Relaxed structures from a DFT study of Cl on C's site at the Si core of the basal 90° Shockley partial in SiC (P63mc)

They can include metastable forms and reference structures, such as a clean host or a free molecule. Learned potentials proposed many of the starting structures, and made any amorphous part.

The defect in the dipole's cell (C447ClSi448, charge -1), relaxed in r2SCAN:
896
Lattice="19.5304 -20.1947 -1.4829 17.7455 20.1947 1.5496 0 0 12.3107" pbc="T T T"
C 7.017 -2.981 -0.082
Si 5.341 -2.254 -0.096
C 19.121 -17.967 -0.001
Si 20.916 -17.342 -0.013
C 15.701 -15.412 0.02
C 20.993 -15.448 0.005
Si 17.473 -14.794 0.016
Si 22.783 -14.823 0.005
C 17.504 -12.904 0.026
C 22.819 -12.919 0.025
Si 15.736 -12.279 0.03
Si 21.045 -12.283 0.026
Si 26.391 -12.31 0.044
C 10.429 -10.42 0.031
C 15.736 -10.399 0.04
C 21.053 -10.389 0.038
C 26.4 -10.393 0.047
Si 13.962 -9.783 0.041
Si 19.272 -9.758 0.041
Si 24.619 -9.744 0.042
C 8.649 -7.955 0.007
C 24.614 -7.829 0.049
Si 10.421 -7.361 0.039
Si 26.396 -7.177 0.048
C 26.376 -5.259 0.049
C 31.826 -5.325 0.042
Si 6.939 -4.855 -0.03
Si 28.166 -4.602 0.023
C 33.754 -2.815 0.031
C 28.159 -2.619 0.022
Si 31.986 -2.155 0.024
Si 26.164 -2.043 0.047
C 13.94 -7.903 0.053
C 19.249 -7.863 0.053
C 29.976 -7.823 0.053
Si 15.695 -7.26 0.058
Si 21.02 -7.227 0.052
C 10.413 -5.511 0.061
C 15.641 -5.377 0.075
C 20.963 -5.338 0.061
Si 12.139 -4.821 0.08
Si 17.389 -4.727 0.072
Si 22.732 -4.685 0.056
C 12.083 -2.935 0.124
C 17.269 -2.835 0.085
C 22.605 -2.797 0.058
Si 15.476 -2.219 0.105
Si 20.78 -2.181 0.068
C 15.243 -0.334 0.13
C 20.54 -0.302 0.069
C 25.747 -0.22 0.058
Si 18.749 0.323 0.085
Si 10.322 -2.409 0.153
Si 13.422 0.278 0.185
C 9.897 -0.575 0.45
C 8.312 -0.559 1.103
Si 7.894 -2.393 1.443
C 2.946 -0.318 1.433
Si 4.77 0.294 1.377
C 4.947 2.185 1.44
Si 6.784 2.77 1.443
Si 18.265 -17.327 1.544
C 23.664 -15.469 1.539
Si 20.119 -14.808 1.548
Si 7.769 -7.354 1.539
C 7.782 -5.497 1.523
C 4.447 -2.877 1.456
Si 2.725 -2.214 1.466
Si 36.715 0.336 1.543
C 6.824 4.679 1.496
Si 10.431 10.439 1.543
C 15.804 12.308 1.538
C 21.102 12.282 1.537
Si 17.59 12.929 1.534
Si 22.875 12.884 1.537
Si 12.249 12.968 1.534
C 17.653 14.823 1.519
C 22.913 14.762 1.516
Si 14.114 15.481 1.522
Si 19.444 15.45 1.511
C 19.568 17.348 1.485
Si 17.827 17.995 1.495
C 18.339 -15.438 1.552
Si 14.83 -14.78 1.564
C 14.857 -12.897 1.569
C 20.156 -12.911 1.563
C 25.492 -12.942 1.576
Si 13.088 -12.278 1.57
Si 18.386 -12.281 1.567
Si 23.715 -12.291 1.568
C 13.088 -10.41 1.577
C 18.39 -10.393 1.579
C 23.726 -10.387 1.579
Si 11.312 -9.812 1.572
Si 16.613 -9.766 1.581
Si 21.942 -9.751 1.58
Si 27.292 -9.744 1.589
C 11.302 -7.948 1.579
C 16.587 -7.876 1.594
C 21.926 -7.849 1.589
C 27.297 -7.816 1.589
Si 13.053 -7.301 1.593
Si 18.35 -7.242 1.594
Si 23.704 -7.204 1.589
Si 29.081 -7.175 1.591
C 13.018 -5.426 1.615
C 18.291 -5.355 1.607
C 23.661 -5.309 1.594
C 29.095 -5.227 1.588
Si 9.544 -4.92 1.601
Si 14.75 -4.753 1.618
Si 20.049 -4.71 1.602
Si 30.952 -4.692 1.584
Si 25.438 -4.637 1.591
C 14.647 -2.86 1.644
C 19.922 -2.82 1.609
C 31.008 -2.781 1.577
C 25.332 -2.746 1.592
Si 29.141 -2.39 1.583
Si 18.117 -2.2 1.622
Si 34.69 -2.187 1.565
Si 23.462 -2.142 1.598
C 17.899 -0.315 1.63
C 23.154 -0.278 1.599
C 34.917 -0.29 1.558
Cl 29.764 -0.205 1.579
Si 21.382 0.338 1.607
Si 26.716 0.469 1.59
Si 31.76 0.483 1.568
C 10.508 2.085 1.645
C 15.927 2.203 1.63
C 21.227 2.232 1.6
C 31.613 2.306 1.57
C 26.431 2.359 1.584
Si 12.301 2.77 1.638
Si 17.691 2.837 1.612
Si 22.973 2.873 1.591
Si 33.396 2.91 1.564
Si 28.156 2.981 1.577
C 12.235 4.674 1.596
C 17.607 4.728 1.591
C 22.91 4.762 1.581
C 28.178 4.849 1.577
Si 8.63 5.29 1.559
Si 14.019 5.332 1.592
Si 19.375 5.364 1.584
Si 24.659 5.426 1.579
Si 29.94 5.436 1.575
C 8.638 7.222 1.553
C 13.991 7.24 1.572
C 19.336 7.259 1.57
C 24.638 7.301 1.573
C 29.953 7.311 1.58
Si 12.205 7.865 1.566
Si 17.558 7.878 1.569
Si 22.867 7.891 1.569
Si 28.177 7.912 1.579
C 12.208 9.779 1.551
C 17.551 9.771 1.555
C 22.856 9.765 1.559
Si 15.779 10.406 1.552
Si 21.09 10.394 1.553
Si 26.398 10.374 1.567
C 9.56 -3.089 1.664
Si 12.866 -2.261 1.671
Si 16.094 0.309 1.657
C 12.572 -0.378 1.752
Si 10.705 0.185 1.887
Si 7.498 0.207 2.751
C 5.628 -0.36 2.887
Si 6.939 -4.855 3.048
C 7.017 -2.981 2.996
Si 5.341 -2.254 2.982
Si 2.092 0.322 2.983
C 7.689 2.106 2.971
C 2.254 2.215 3.003
Si 4.066 2.829 2.989
Si 5.935 5.336 3.037
Si 22.077 15.42 3.047
C 16.913 17.361 3.04
C 19.122 -17.968 3.079
Si 20.915 -17.343 3.066
C 15.696 -15.425 3.097
C 20.993 -15.449 3.083
Si 17.467 -14.801 3.094
Si 22.783 -14.824 3.083
C 17.503 -12.907 3.104
C 22.819 -12.919 3.103
Si 15.736 -12.278 3.108
Si 21.045 -12.283 3.104
Si 26.391 -12.311 3.122
C 10.428 -10.419 3.108
C 15.737 -10.398 3.118
C 21.053 -10.389 3.116
C 26.4 -10.393 3.125
Si 13.962 -9.783 3.118
Si 19.272 -9.758 3.119
Si 24.619 -9.744 3.121
C 8.649 -7.954 3.084
C 13.94 -7.903 3.13
C 19.249 -7.863 3.131
C 24.614 -7.829 3.127
C 29.976 -7.823 3.132
Si 10.421 -7.361 3.117
Si 15.695 -7.26 3.135
Si 21.02 -7.227 3.13
Si 26.396 -7.177 3.13
C 10.413 -5.51 3.139
C 20.963 -5.338 3.139
C 26.376 -5.259 3.132
C 31.826 -5.325 3.128
Si 17.389 -4.727 3.15
Si 22.732 -4.685 3.136
C 22.605 -2.797 3.14
C 33.753 -2.815 3.105
C 28.159 -2.62 3.146
Si 20.78 -2.182 3.147
Si 31.986 -2.155 3.123
Si 26.164 -2.043 3.135
C 32.312 -0.261 3.128
C 25.749 -0.22 3.126
Si 24.001 0.363 3.127
Si 34.109 0.351 3.121
C 34.228 2.244 3.103
C 23.844 2.26 3.126
C 28.994 2.397 3.146
Si 9.546 2.693 3.137
Si 20.345 2.851 3.139
Si 30.749 2.928 3.137
Si 25.559 2.953 3.116
C 9.529 4.628 3.116
C 14.931 4.711 3.135
C 20.266 4.739 3.124
C 25.538 4.827 3.112
C 30.811 4.805 3.113
Si 11.321 5.298 3.127
Si 16.706 5.353 3.127
Si 22.026 5.379 3.119
Si 27.295 5.454 3.114
C 11.311 7.222 3.107
C 16.669 7.253 3.11
C 21.991 7.268 3.109
C 27.292 7.321 3.115
Si 9.532 7.868 3.093
Si 14.885 7.872 3.108
Si 20.219 7.881 3.107
Si 25.517 7.906 3.111
C 9.538 9.791 3.082
C 14.883 9.772 3.093
C 20.207 9.767 3.094
C 25.511 9.77 3.106
Si 13.107 10.415 3.088
Si 18.44 10.402 3.091
Si 23.739 10.382 3.096
C 13.131 12.326 3.077
C 18.461 12.298 3.076
C 23.741 12.257 3.08
Si 14.926 12.941 3.075
Si 20.238 12.916 3.072
C 14.987 14.838 3.063
C 20.296 14.806 3.054
Si 16.79 15.463 3.056
C 15.641 -5.376 3.153
Si 12.139 -4.821 3.158
Si 28.166 -4.602 3.153
C 12.083 -2.935 3.201
C 17.269 -2.835 3.163
Si 10.322 -2.409 3.23
Si 15.476 -2.219 3.183
C 15.243 -0.334 3.208
C 20.54 -0.302 3.15
Si 18.749 0.323 3.164
C 13.239 2.171 3.188
C 18.589 2.217 3.152
Si 15.013 2.818 3.166
Si 13.422 0.278 3.262
C 9.897 -0.575 3.527
Si 28.505 0.613 3.463
C 8.312 -0.559 4.181
C 4.447 -2.877 4.533
Si 7.894 -2.393 4.521
Si 2.725 -2.214 4.544
C 2.946 -0.318 4.511
Si 4.77 0.293 4.455
C 4.947 2.185 4.518
Si 6.784 2.769 4.521
Si 18.256 -17.331 4.621
C 23.664 -15.469 4.617
C 18.337 -15.44 4.629
Si 14.833 -14.778 4.64
Si 20.116 -14.81 4.625
C 14.86 -12.894 4.646
C 20.155 -12.911 4.64
Si 13.09 -12.276 4.648
Si 18.385 -12.282 4.644
Si 23.715 -12.291 4.646
Si 11.312 -9.811 4.65
Si 7.769 -7.354 4.617
C 7.782 -5.497 4.601
Si 34.69 -2.188 4.647
C 34.928 -0.295 4.647
Si 36.717 0.334 4.626
Si 33.368 2.882 4.647
C 6.824 4.679 4.574
Si 8.63 5.29 4.637
C 8.638 7.222 4.631
C 13.991 7.24 4.65
C 19.336 7.259 4.648
C 24.639 7.299 4.65
Si 12.205 7.865 4.644
Si 17.558 7.879 4.647
Si 22.868 7.89 4.646
C 12.208 9.779 4.629
C 17.551 9.771 4.632
C 22.856 9.765 4.636
Si 10.431 10.439 4.622
Si 15.779 10.406 4.63
Si 21.09 10.394 4.631
Si 26.397 10.376 4.644
C 15.804 12.308 4.616
C 21.102 12.282 4.614
Si 17.59 12.929 4.612
Si 22.874 12.884 4.615
Si 12.249 12.968 4.617
C 17.653 14.823 4.597
C 22.913 14.762 4.594
Si 14.114 15.481 4.602
Si 19.444 15.45 4.589
C 19.568 17.348 4.562
Si 17.827 17.995 4.574
C 18.031 19.892 4.561
C 25.492 -12.942 4.654
C 13.088 -10.408 4.654
C 18.389 -10.394 4.656
C 23.727 -10.387 4.657
Si 16.613 -9.766 4.659
Si 21.942 -9.751 4.657
Si 27.292 -9.743 4.667
C 11.302 -7.947 4.656
C 16.587 -7.876 4.672
C 21.926 -7.849 4.667
C 27.298 -7.816 4.667
Si 13.053 -7.301 4.671
Si 18.35 -7.242 4.672
Si 23.704 -7.204 4.668
Si 29.082 -7.171 4.674
C 13.018 -5.426 4.692
C 18.29 -5.355 4.685
C 23.66 -5.309 4.673
C 29.1 -5.24 4.673
Si 9.544 -4.92 4.679
Si 14.75 -4.753 4.696
Si 20.049 -4.71 4.68
Si 30.934 -4.66 4.665
Si 25.438 -4.636 4.675
C 9.56 -3.089 4.741
C 14.647 -2.86 4.721
C 19.922 -2.82 4.688
C 31.019 -2.76 4.656
C 25.334 -2.748 4.675
Si 12.866 -2.261 4.749
Si 18.117 -2.2 4.7
Si 23.468 -2.141 4.678
Si 29.223 -2.033 4.676
C 17.899 -0.316 4.709
C 23.168 -0.274 4.677
C 29.659 -0.2 4.679
Si 16.094 0.309 4.735
Si 21.389 0.338 4.685
Si 31.416 0.39 4.66
Si 26.545 0.547 4.689
C 10.508 2.085 4.722
C 15.927 2.203 4.707
C 21.231 2.232 4.677
C 31.6 2.273 4.653
C 26.392 2.424 4.674
Si 12.301 2.77 4.716
Si 17.691 2.837 4.689
Si 22.977 2.872 4.668
Si 28.142 3.031 4.686
C 12.235 4.674 4.674
C 17.607 4.728 4.668
C 22.912 4.761 4.659
C 28.169 4.881 4.662
Si 14.019 5.332 4.67
Si 19.375 5.364 4.661
Si 24.661 5.423 4.655
Si 29.942 5.444 4.656
C 29.954 7.317 4.657
Si 28.176 7.914 4.656
C 12.572 -0.378 4.83
Si 10.704 0.185 4.965
Si 7.498 0.207 5.829
C 5.628 -0.36 5.964
C 7.689 2.106 6.049
Si 20.912 -17.343 6.142
Si 6.939 -4.855 6.125
C 7.017 -2.981 6.074
Si 5.341 -2.254 6.06
Si 2.091 0.322 6.062
C 2.254 2.214 6.081
Si 4.065 2.828 6.067
Si 5.935 5.336 6.115
C 14.986 14.838 6.142
C 20.296 14.806 6.131
Si 22.077 15.42 6.125
Si 16.79 15.463 6.134
C 16.913 17.36 6.117
C 19.118 -17.969 6.155
C 15.698 -15.423 6.175
C 20.992 -15.449 6.16
Si 17.467 -14.801 6.171
Si 22.782 -14.824 6.16
C 17.503 -12.907 6.182
C 22.819 -12.919 6.181
Si 15.737 -12.277 6.186
Si 21.044 -12.284 6.181
Si 26.391 -12.31 6.2
C 10.429 -10.415 6.187
C 15.737 -10.397 6.196
C 21.053 -10.389 6.194
C 26.401 -10.393 6.203
Si 13.962 -9.782 6.196
Si 19.272 -9.759 6.197
Si 24.62 -9.742 6.198
C 8.648 -7.953 6.162
C 13.94 -7.902 6.208
C 19.249 -7.863 6.209
C 24.616 -7.827 6.204
C 29.977 -7.825 6.211
Si 10.421 -7.361 6.195
Si 15.694 -7.26 6.213
Si 21.02 -7.227 6.208
Si 26.4 -7.168 6.207
C 10.413 -5.51 6.216
C 15.641 -5.377 6.23
C 20.963 -5.338 6.216
C 26.385 -5.251 6.208
C 31.822 -5.32 6.201
Si 12.139 -4.821 6.236
Si 17.389 -4.727 6.227
Si 22.732 -4.685 6.213
Si 28.18 -4.556 6.21
C 17.269 -2.835 6.241
C 22.606 -2.797 6.217
C 33.756 -2.814 6.185
C 28.177 -2.59 6.202
Si 20.782 -2.182 6.225
Si 31.987 -2.143 6.195
Si 26.201 -2.045 6.209
C 20.544 -0.302 6.227
C 32.282 -0.263 6.177
C 25.775 -0.219 6.225
Si 18.751 0.323 6.241
Si 34.061 0.348 6.177
Si 24.011 0.365 6.218
C 18.59 2.217 6.228
C 34.223 2.24 6.178
C 23.843 2.262 6.211
C 29.012 2.406 6.2
Si 9.546 2.693 6.215
Si 15.013 2.818 6.244
Si 20.345 2.851 6.215
Si 30.76 2.938 6.194
Si 25.551 2.97 6.215
C 9.529 4.628 6.193
C 14.931 4.711 6.213
C 20.266 4.74 6.201
C 25.533 4.841 6.202
C 30.817 4.818 6.191
Si 11.321 5.298 6.205
Si 16.706 5.353 6.205
Si 22.026 5.379 6.196
Si 27.291 5.469 6.2
C 11.311 7.222 6.184
C 16.669 7.253 6.188
C 21.991 7.269 6.187
C 27.29 7.332 6.196
Si 9.532 7.868 6.17
Si 14.885 7.872 6.186
Si 20.219 7.882 6.184
Si 25.515 7.91 6.189
C 9.538 9.791 6.16
C 14.883 9.772 6.171
C 20.207 9.767 6.172
C 25.509 9.774 6.183
Si 13.107 10.415 6.167
Si 18.44 10.402 6.169
Si 23.738 10.383 6.174
C 13.132 12.326 6.156
C 18.461 12.299 6.153
C 23.74 12.258 6.158
Si 14.926 12.942 6.153
Si 20.238 12.916 6.15
C 12.083 -2.935 6.279
Si 10.322 -2.409 6.308
Si 15.476 -2.219 6.26
C 15.243 -0.334 6.285
Si 13.422 0.278 6.34
Si 28.791 0.529 6.26
C 13.239 2.171 6.266
C 9.897 -0.575 6.605
C 8.312 -0.559 7.258
Si 4.771 0.293 7.533
C 4.447 -2.877 7.611
Si 7.894 -2.393 7.599
Si 2.725 -2.214 7.621
C 2.948 -0.318 7.589
C 4.947 2.185 7.596
Si 6.784 2.769 7.598
C 19.568 17.348 7.64
C 18.032 19.891 7.641
Si 18.257 -17.331 7.697
C 23.664 -15.469 7.694
C 18.337 -15.44 7.707
Si 14.833 -14.778 7.715
Si 20.116 -14.81 7.703
C 14.86 -12.894 7.723
C 20.155 -12.911 7.718
C 25.491 -12.942 7.732
Si 13.09 -12.277 7.725
Si 18.385 -12.282 7.722
Si 23.715 -12.291 7.723
C 13.088 -10.408 7.733
C 18.389 -10.394 7.734
C 23.727 -10.386 7.734
Si 11.312 -9.811 7.729
Si 16.613 -9.766 7.737
Si 21.943 -9.75 7.735
Si 27.293 -9.741 7.744
C 11.302 -7.947 7.735
C 16.587 -7.876 7.75
C 21.927 -7.849 7.744
C 27.299 -7.814 7.744
Si 7.769 -7.354 7.695
Si 13.053 -7.301 7.749
Si 18.35 -7.242 7.75
Si 23.706 -7.202 7.744
Si 29.082 -7.162 7.747
C 7.782 -5.497 7.678
C 23.662 -5.307 7.749
C 29.099 -5.231 7.743
Si 30.933 -4.655 7.739
Si 25.442 -4.632 7.747
C 31.021 -2.764 7.732
C 25.341 -2.743 7.747
Si 34.687 -2.185 7.72
Si 29.229 -2.019 7.736
C 34.907 -0.292 7.713
C 29.721 -0.194 7.729
Si 36.703 0.334 7.698
Si 31.448 0.383 7.724
Si 26.705 0.518 7.745
C 31.604 2.277 7.725
C 26.423 2.393 7.74
Si 22.971 2.874 7.746
Si 33.367 2.882 7.719
Si 28.157 3.017 7.733
C 6.824 4.679 7.652
C 17.608 4.728 7.746
C 22.909 4.764 7.737
C 28.175 4.876 7.732
Si 8.63 5.29 7.715
Si 14.019 5.332 7.747
Si 19.375 5.364 7.739
Si 24.654 5.435 7.734
Si 29.944 5.447 7.731
C 8.638 7.222 7.709
C 13.991 7.24 7.727
C 19.336 7.259 7.726
C 24.636 7.308 7.729
C 29.954 7.32 7.735
Si 12.205 7.865 7.722
Si 17.558 7.879 7.724
Si 22.865 7.893 7.725
Si 28.177 7.919 7.734
C 12.208 9.778 7.707
C 17.551 9.771 7.71
C 22.854 9.768 7.714
Si 10.432 10.44 7.7
Si 15.779 10.406 7.707
Si 21.089 10.395 7.708
Si 26.397 10.377 7.722
C 15.804 12.308 7.694
C 21.101 12.283 7.692
Si 17.589 12.93 7.69
Si 22.874 12.885 7.692
Si 12.246 12.975 7.693
C 17.653 14.823 7.675
C 22.913 14.762 7.671
Si 14.109 15.485 7.68
Si 19.444 15.45 7.667
Si 17.827 17.995 7.652
C 13.018 -5.426 7.77
C 18.29 -5.355 7.762
Si 9.544 -4.92 7.757
Si 14.75 -4.753 7.774
Si 20.049 -4.71 7.758
C 9.56 -3.089 7.819
C 14.647 -2.861 7.799
C 19.922 -2.82 7.764
Si 12.866 -2.261 7.826
Si 18.117 -2.2 7.778
Si 23.475 -2.144 7.753
C 17.899 -0.316 7.785
C 23.171 -0.277 7.753
Si 16.095 0.309 7.812
Si 21.391 0.338 7.762
C 10.508 2.085 7.8
C 15.927 2.203 7.785
C 21.227 2.232 7.755
Si 12.301 2.77 7.793
Si 17.692 2.837 7.767
C 12.235 4.674 7.752
C 12.572 -0.378 7.907
Si 10.704 0.185 8.042
Si 7.498 0.207 8.907
C 5.628 -0.36 9.042
Si 5.341 -2.254 9.137
Si 2.091 0.322 9.137
C 7.689 2.106 9.126
Si 4.065 2.828 9.144
C 19.122 -17.968 9.231
Si 20.915 -17.343 9.219
C 20.993 -15.449 9.237
Si 17.467 -14.801 9.248
Si 22.783 -14.823 9.237
C 8.649 -7.954 9.24
Si 6.939 -4.855 9.203
C 7.017 -2.981 9.151
Si 28.793 0.528 9.199
C 2.254 2.214 9.157
Si 5.935 5.336 9.192
Si 9.532 7.868 9.248
C 9.538 9.79 9.237
C 14.883 9.772 9.248
C 20.207 9.767 9.25
Si 13.107 10.417 9.244
Si 18.44 10.402 9.246
C 13.131 12.328 9.233
C 18.461 12.298 9.231
C 23.74 12.258 9.236
Si 14.925 12.943 9.23
Si 20.238 12.916 9.228
C 14.985 14.839 9.219
C 20.296 14.806 9.209
Si 22.077 15.42 9.202
Si 16.788 15.464 9.212
C 16.913 17.361 9.195
C 15.696 -15.425 9.252
C 17.503 -12.907 9.26
C 22.819 -12.919 9.258
Si 15.736 -12.278 9.263
Si 21.045 -12.283 9.259
Si 26.391 -12.31 9.277
C 10.428 -10.419 9.265
C 15.737 -10.398 9.274
C 21.053 -10.389 9.271
C 26.401 -10.393 9.279
Si 13.962 -9.783 9.274
Si 19.272 -9.758 9.274
Si 24.62 -9.742 9.275
C 13.94 -7.903 9.286
C 19.249 -7.863 9.286
C 24.616 -7.827 9.282
C 29.977 -7.825 9.285
Si 10.421 -7.361 9.273
Si 15.695 -7.26 9.291
Si 21.02 -7.227 9.285
Si 26.4 -7.168 9.282
C 10.413 -5.51 9.294
C 15.641 -5.377 9.308
C 20.963 -5.338 9.294
C 26.385 -5.251 9.284
C 31.822 -5.32 9.279
Si 12.139 -4.821 9.313
Si 17.389 -4.727 9.305
Si 22.732 -4.685 9.289
Si 28.18 -4.557 9.275
C 17.269 -2.836 9.318
C 22.606 -2.797 9.292
C 33.756 -2.814 9.263
C 28.177 -2.59 9.277
Si 15.476 -2.219 9.338
Si 20.782 -2.182 9.301
Si 31.987 -2.143 9.262
Si 26.201 -2.045 9.283
C 20.544 -0.302 9.303
C 32.282 -0.263 9.27
C 25.775 -0.219 9.269
Si 18.751 0.323 9.318
Si 34.061 0.348 9.253
Si 24.011 0.365 9.286
C 13.239 2.171 9.343
C 18.59 2.217 9.307
C 34.223 2.24 9.256
C 23.842 2.262 9.281
C 29.012 2.405 9.264
Si 9.546 2.694 9.292
Si 15.013 2.818 9.321
Si 20.345 2.851 9.294
Si 30.76 2.938 9.259
Si 25.55 2.971 9.264
C 9.529 4.628 9.271
C 14.931 4.711 9.29
C 20.266 4.74 9.28
C 25.533 4.841 9.267
C 30.817 4.818 9.267
Si 11.321 5.298 9.282
Si 16.706 5.353 9.282
Si 22.026 5.38 9.275
Si 27.291 5.469 9.266
C 11.311 7.222 9.262
C 16.669 7.253 9.266
C 21.991 7.269 9.265
C 27.29 7.332 9.271
Si 14.885 7.872 9.263
Si 20.219 7.882 9.263
Si 25.515 7.91 9.268
C 25.509 9.774 9.261
Si 23.738 10.383 9.252
C 12.083 -2.935 9.357
Si 10.322 -2.409 9.386
C 15.243 -0.334 9.362
Si 13.422 0.278 9.417
C 9.897 -0.575 9.683
C 8.312 -0.559 10.336
Si 4.77 0.293 10.61
C 4.447 -2.877 10.689
Si 7.894 -2.393 10.676
Si 2.725 -2.214 10.698
C 2.946 -0.318 10.666
C 4.947 2.185 10.673
Si 6.784 2.769 10.676
C 6.824 4.679 10.729
C 22.913 14.762 10.749
Si 19.444 15.45 10.744
C 19.568 17.348 10.718
Si 17.827 17.995 10.727
C 18.032 19.891 10.712
Si 18.265 -17.327 10.773
C 23.664 -15.469 10.772
C 18.339 -15.438 10.784
Si 14.829 -14.78 10.79
Si 20.119 -14.808 10.78
C 14.857 -12.897 10.801
C 20.156 -12.91 10.795
C 25.492 -12.942 10.809
Si 13.088 -12.279 10.803
Si 18.386 -12.28 10.799
Si 23.715 -12.291 10.801
C 13.088 -10.41 10.811
C 18.39 -10.393 10.811
C 23.727 -10.387 10.811
Si 11.312 -9.812 10.806
Si 16.613 -9.766 10.815
Si 21.942 -9.751 10.812
Si 27.292 -9.743 10.821
C 11.302 -7.948 10.812
C 16.587 -7.876 10.827
C 21.927 -7.849 10.822
C 27.298 -7.816 10.821
Si 7.769 -7.354 10.772
Si 13.053 -7.301 10.826
Si 18.35 -7.242 10.827
Si 23.705 -7.204 10.821
Si 29.082 -7.171 10.82
C 7.782 -5.497 10.756
C 13.018 -5.427 10.848
C 18.29 -5.355 10.84
C 23.66 -5.309 10.826
C 29.1 -5.239 10.813
Si 9.544 -4.92 10.834
Si 20.049 -4.71 10.835
Si 30.934 -4.66 10.813
Si 25.438 -4.636 10.818
C 19.922 -2.82 10.841
C 31.019 -2.761 10.808
C 25.334 -2.748 10.82
Si 34.69 -2.188 10.793
Si 23.468 -2.141 10.828
Si 29.224 -2.034 10.796
C 23.168 -0.274 10.83
C 34.927 -0.295 10.779
C 29.659 -0.2 10.78
Si 21.389 0.338 10.839
Si 36.717 0.334 10.771
Si 31.417 0.39 10.788
Si 26.538 0.548 10.804
C 21.231 2.232 10.833
C 31.6 2.273 10.797
C 26.39 2.424 10.806
Si 17.691 2.837 10.845
Si 22.977 2.872 10.824
Si 33.368 2.882 10.792
Si 28.141 3.029 10.78
C 12.235 4.673 10.829
C 17.607 4.728 10.824
C 22.912 4.761 10.815
C 28.169 4.88 10.802
Si 8.629 5.29 10.792
Si 14.019 5.332 10.825
Si 19.375 5.364 10.817
Si 24.661 5.423 10.813
Si 29.941 5.444 10.805
C 8.638 7.222 10.786
C 13.991 7.24 10.805
C 19.336 7.259 10.803
C 24.639 7.299 10.808
C 29.954 7.317 10.813
Si 12.205 7.865 10.799
Si 17.558 7.879 10.802
Si 22.868 7.89 10.803
Si 28.176 7.914 10.812
C 12.208 9.778 10.784
C 17.551 9.771 10.788
C 22.856 9.765 10.792
Si 10.432 10.441 10.775
Si 15.779 10.406 10.785
Si 21.09 10.394 10.786
Si 26.397 10.376 10.8
C 15.804 12.308 10.771
C 21.102 12.282 10.77
Si 17.589 12.93 10.767
Si 22.874 12.884 10.77
Si 12.246 12.975 10.769
C 17.653 14.823 10.752
Si 14.109 15.485 10.756
Si 14.75 -4.753 10.852
C 9.56 -3.089 10.897
C 14.647 -2.86 10.877
Si 12.866 -2.261 10.904
Si 18.117 -2.2 10.855
C 17.899 -0.316 10.862
Si 16.094 0.309 10.89
C 10.508 2.085 10.877
C 15.927 2.203 10.863
Si 12.301 2.77 10.871
C 12.572 -0.378 10.985
Si 10.705 0.185 11.12
Si 7.498 0.207 11.984
Si 28.507 0.61 12.002
C 5.628 -0.36 12.119
Si 2.092 0.322 12.216
C 7.689 2.106 12.204
C 2.255 2.215 12.235
Si 4.066 2.829 12.222
C 32.311 -0.262 12.318
Si 34.109 0.351 12.309
C 34.228 2.244 12.331
C 28.993 2.396 12.317
Si 30.749 2.929 12.316
C 9.529 4.628 12.349
C 30.812 4.805 12.345
Si 5.935 5.336 12.27
C 11.311 7.222 12.34
C 16.669 7.253 12.343
C 21.991 7.268 12.342
Si 9.532 7.868 12.325
Si 14.885 7.872 12.341
Si 20.219 7.881 12.34
Si 25.517 7.906 12.346
C 9.538 9.791 12.315
C 14.883 9.772 12.326
C 20.207 9.767 12.327
C 25.511 9.77 12.339
Si 13.107 10.415 12.32
Si 18.44 10.402 12.324
Si 23.739 10.382 12.329
C 13.132 12.326 12.309
C 18.461 12.298 12.309
C 23.741 12.257 12.313
Si 14.926 12.942 12.307
Si 20.238 12.916 12.306
C 14.986 14.839 12.296
C 20.296 14.806 12.287
Si 22.077 15.42 12.28
Si 16.79 15.463 12.289
C 16.913 17.36 12.273
Si 24 0.364 12.377
C 13.239 2.171 12.421
C 18.589 2.217 12.384
C 23.844 2.26 12.366
Si 9.546 2.694 12.37
Si 15.013 2.818 12.399
Si 20.345 2.851 12.371
Si 25.559 2.954 12.364
C 14.931 4.711 12.368
C 20.266 4.739 12.357
C 25.537 4.827 12.357
Si 11.321 5.298 12.36
Si 16.706 5.353 12.36
Si 22.026 5.379 12.352
Si 27.295 5.454 12.352
C 27.292 7.321 12.352
C 18.031 19.892 13.792
